DFT results

## reaction Al(Me-amd)I* → AlI* + Me-amd* on Al-terminated NiAl(100), Me-amd: N,N'-dimethylacetamidinate
harmonic transition-state theory on r2SCAN+rVV10//rev-vdW-DF2 results
remark: the same calculation in rev-vdW-DF2 missed its lab check on barriers; a lower minimum than the products' lies just after the saddle
log₁₀(k_−1/s⁻¹), reverse step, per site with θ = 1 for each reacting adsorbate, T = 300 °C: 6.1